Computed values

Cs2SnSe3 (Cmcm) by DFT-PBEsol (remark: doubtful) → mean electronic dielectric constant ε∞ 5.200, orientationally averaged refractive index in the long-wavelength limit 2.280
Na2MgZrSe4 (P2/m), biaxially strained by +1% in the (010) plane, cell otherwise fixed by DFT-PBEsol (remark: doubtful) → mean electronic dielectric constant ε∞ 8.071, orientationally averaged refractive index in the long-wavelength limit 2.841